DFT results

Calculations on the neutral point defect V(Cr) in Cr2NiS4 (C2/m, no. 12) with DFT (r2SCAN) yield a net magnetic moment of the vacancy supercell relative to the pristine supercell of 2.9 Bohr magnetons.